Computed values

| Crystal | Space group | Method | AFQMC correction to the cohesive energy [eV/atom] |
|---|---|---|---|
| Li4SrAs2 | R-3m | AFQMC on cohesion (against r2SCAN) | 0.03 |
| AgPN2 | I-42d | AFQMC on cohesion (against r2SCAN) | 0.04 |
| Rb2AlHF4 | P4/mmm | AFQMC on cohesion (against r2SCAN) | 0.00 |
| RbSrBrCl2 | P4/mbm | AFQMC on cohesion (against r2SCAN+rVV10) | -0.06 |